Calculated properties

- orthorhombic MnCrEu2Sb4 in Imm2, No. 44: DFT-PBE (remark: doubtful) enthalpy of formation -0.51 eV/atom
- monoclinic VHf3O8 in C2/m, No. 12: SevenNet-l3i5 (machine-learned potential) bulk modulus K 212 GPa